compound  space group  theory  remark  ZrH$_2$–ZrO$_2$ mixing energy (Fm$\bar{3}$m endmembers as reference) [meV per atom]
ZrHO  F$\bar{4}$3m, No. 216  WC  doubtful: it includes the strain energy of another functional's geometry  221.6